transition-state theory with Eckart tunneling on ωB97M-V//ωB97X-D3(BJ) predicts that the gas-phase oxidative addition Ir(Me-amd)(CO)2 + N2H4 → Ir(Me-amd)(NH2)2(CO)2 (Me-amd: N,N'-dimethylacetamidinate) (remark: this method missed its lab check on rates; spin-contaminated; may be far slower at low pressure) has a common logarithm of the limiting high-pressure reaction probability per collision at 100 °C of -35.1, a common logarithm of the limiting high-pressure reaction probability per collision at 200 °C of -29.0, a common logarithm of the limiting high-pressure reaction probability per collision at 300 °C of -25.0 and a common logarithm of the limiting high-pressure reaction probability per collision at 400 °C of -22.1.